Calculated properties

Q: What does DFT (PBEsol) give for PbSiGe2 (P2)?
A: The computed band gap is 0.00 eV.

Q: What does HSE06@PBE give for CaCdHg6S8 (P-42m) (at 2 GPa)?
A: The computed band gap is 1.08 eV.

Task: estimate the DFT-LDA result for AgCu3O2 (Cmce) (+2% biaxial strain in the (001) plane, other dimensions held).
Answer: CBM effective mass 0.92 m_e

Q: What does DFT (PBE) give for Re2AgGa (P4/mmm) (at 4 GPa)?
A: The mean density of states in a window of roughly ±0.2 eV centred on EF is 0.848 states/eV per atom and the mean magnitude of the group velocity on the Fermi surface is 4.435 10⁵ m/s.

Task: estimate the PET-OMat-S (machine-learned potential) result for ZnTiH6 (Imma) (remark: doubtful: it relaxed to a cell whose proportions differ from the given one's by over 8%).
Answer: lowest optical phonon frequency at Γ (imaginary shown as negative) -257.4 cm-1

Q: What does DFT (PBEsol) give for Ti6GaAl5 (C2/m)?
A: The volume per atom is 15.7 Å³/atom.

Task: estimate the DFT (PBEsol) result for SnSi4C5 (R3m) (-0.75% biaxial strain in the (10-10) plane).
Answer: c-axis length 38.92 Å, volumetric mass density 4.292 g/cm^3, nearest-neighbor distance averaged over all atoms 1.892 Å, minimum first-shell coordination distance d_min of C 1.840 Å, longest center-to-vertex distance in the C coordination polyhedron 2.045 Å and perpendicular strain ε⊥ along the (10-10) normal 0.300 %

Q: What does DFT-LDA give for ScInN2 (R-3m)?
A: The computed band gap is 1.80 eV.

Task: estimate the SCAN result for Fe6GaAs (P-6m2) (spins ferromagnetic).
Answer: computed band gap 0.00 eV

Task: estimate the PET-MAD-S 1.6 (machine-learned potential) result for rock-salt HfC (Fm-3m) (+3.38% shear strain between [001] and [110]).
Answer: E_strain 6.968 meV atom⁻¹ and shear stress σs 5.335 GPa

Q: What does r2SCAN meta-GGA give for L12 Pt3Mn (Pm-3m)?
A: The mean density of states in a window of roughly ±0.2 eV centred on EF is 0.677 states/eV per atom, the degree of spin polarisation around EF is 16.74 % and the largest atomic spin magnetic moment is 4.077 μB.
In the lab, it shows an ordered moment of 3.64 μB (Cu3Au type, for Mn).

Q: What does DFT (PBE) give for Ba2Hf2Se3Te3 (P-6m2) (at 1 GPa)?
A: The volume per atom is 31.4 Å³/atom.